Within DFT-r2SCAN, Rh4Pt3SrO12 in Im-3 is found to have a states at Fermi level with spin-orbit coupling of 0.30 per eV per atom. Within DFT-r2SCAN, Cu5AgAu4 in P4/mmm is found to have a states at Fermi level with spin-orbit coupling of 0.29 per eV per atom. InIr8 in I4/mmm was studied in DFT-r2SCAN, where its states at Fermi level with spin-orbit coupling equals 1.04 per eV per atom. Sn4Pt3RhCa2 in P-4m2 was studied in DFT-r2SCAN, where its states at Fermi level with spin-orbit coupling equals 0.45 per eV per atom. Within DFT-r2SCAN, Pt2Pd6Mg in P4_2/mnm is found to have a states at Fermi level with spin-orbit coupling of 1.09 per eV per atom. Within DFT-r2SCAN, PtPdY2 in Pmn2_1 is found to have a states at Fermi level with spin-orbit coupling of 0.59 per eV per atom. Within DFT-r2SCAN, CuPd4Ta in C2/m is found to have a states at Fermi level with spin-orbit coupling of 0.42 per eV per atom. Within DFT-r2SCAN, TiAu4Al in Cmmm is found to have a states at Fermi level with spin-orbit coupling of 0.21 per eV per atom. Ga3V2Hf4C3 in C2/c was studied in DFT-r2SCAN, where its states at Fermi level with spin-orbit coupling equals 0.38 per eV per atom. Hf3Ir2Zn in P4/mmm was studied in DFT-r2SCAN, where its states at Fermi level with spin-orbit coupling equals 0.57 per eV per atom and its cohesive energy with spin-orbit coupling equals 6.12 eV/atom. Within DFT-r2SCAN, Ga4Cu3IrCa2 in P-4m2 is found to have a states at Fermi level with spin-orbit coupling of 0.36 per eV per atom. Within DFT-r2SCAN, SnFe3Ge2 in P6/mmm is found to have a states at Fermi level with spin-orbit coupling of 0.37 per eV per atom. NiSnSe4 in C2/m was studied in r2SCAN+rVV10, where its states at Fermi level with spin-orbit coupling equals 0.11 per eV per atom. InIr5Ta4 in Pmmm was studied in DFT-r2SCAN, where its states at Fermi level with spin-orbit coupling equals 0.71 per eV per atom. Within r2SCAN+rVV10, Y3CaTe4 in Cmmm is found to have a states at Fermi level with spin-orbit coupling of 0.51 per eV per atom. W3VNb4 in Pmmm was studied in DFT-r2SCAN, where its states at Fermi level with spin-orbit coupling equals 0.82 per eV per atom and its cohesive energy with spin-orbit coupling equals 6.61 eV/atom. Within DFT-r2SCAN, Sn2Co3CuS8 in Imm2 is found to have a states at Fermi level with spin-orbit coupling of 0.12 per eV per atom. Within DFT-r2SCAN, AuPd14Zr in P4/mmm is found to have a states at Fermi level with spin-orbit coupling of 1.05 per eV per atom. Within DFT-r2SCAN, Ru2TaY in Fm-3m is found to have a states at Fermi level with spin-orbit coupling of 0.14 per eV per atom and a cohesive energy with spin-orbit coupling of 6.32 eV/atom. Within DFT-r2SCAN, W3Nb in P4/mmm is found to have a states at Fermi level with spin-orbit coupling of 0.37 per eV per atom and a cohesive energy with spin-orbit coupling of 7.33 eV/atom. Within DFT-r2SCAN, Ba2Pt4Sn3Ge in P-4m2 is found to have a states at Fermi level with spin-orbit coupling of 0.47 per eV per atom. Within DFT-r2SCAN, Mo10U5B24 in Pmmn is found to have a states at Fermi level with spin-orbit coupling of 0.45 per eV per atom. Within DFT-r2SCAN, IrCoTi2 in P4/mmm is found to have a states at Fermi level with spin-orbit coupling of 0.58 per eV per atom and a cohesive energy with spin-orbit coupling of 5.80 eV/atom. Ca4PdPt2 in R-3m was studied in DFT-r2SCAN, where its states at Fermi level with spin-orbit coupling equals 0.29 per eV per atom.